Simulation summary

orthorhombic Sr2FeInO5 (Cmc21, no. 36) / r2SCAN+U / electron mass (along a) 10 m_e / electron mass (along b) 15 m_e / electron mass (along c) 22 m_e